Computed values

## diamond cubic Si (001) surface, d$_{slab}$ = 5.4 Å, hydrogen termination
PBE results
remark: doubtful: it includes the strain energy of another functional's geometry
surface formation energy with respect to the bulk and H$_2$ molecules: 0.454 J/m2

## β-SiC (110) surface, d$_{slab}$ = 15.4 Å, hydrogen termination
PET-OMat-S (machine-learned potential) results
surface formation energy with respect to the bulk and H$_2$ molecules: -0.186 J/m2

## SiGe (10-10) surface (space group No. 186), d$_{slab}$ = 10.2 Å, hydrogen termination
r2SCAN results
surface formation energy with respect to the bulk and H$_2$ molecules: 0.213 J/m2

## SnGe$_4$ (100) surface (space group No. 12), d$_{slab}$ = 6.1 Å, hydrogen termination
r2SCAN results
remark: doubtful: it includes the strain energy of another functional's geometry
surface formation energy with respect to the bulk and H$_2$ molecules: 0.365 J/m2

## SnSi$_5$ (11-20) surface (space group No. 156), d$_{slab}$ = 5.9 Å, hydrogen termination
SCAN results
remark: doubtful: it includes the strain energy of another functional's geometry
surface formation energy with respect to the bulk and H$_2$ molecules: 0.087 J/m2

## GeSi$_3$ (001) surface (space group No. 10), d$_{slab}$ = 6.7 Å, hydrogen termination
r2SCAN results
remark: doubtful: it includes the strain energy of another functional's geometry
surface formation energy with respect to the bulk and H$_2$ molecules: 0.230 J/m2

## hexagonal-diamond Ge (space group P63/mmc), (10-10) surface, 3.5 Å film, hydrogen-capped
SevenNet-0 (machine-learned potential) results
surface formation energy with respect to the bulk and H$_2$ molecules: 0.032 J/m2

## Sn$_2$SiGe$_3$ (11-20) surface (space group No. 156), d$_{slab}$ = 4.2 Å, hydrogen termination
MACE-MPA-0 (machine-learned potential) results
surface formation energy with respect to the bulk and H$_2$ molecules: 0.225 J/m2